Calculated properties

Within DFT (r2SCAN), orthorhombic HfMn3Rh4 [Cmmm] is found to have an average volume per atom of 14.8 Å³ per atom.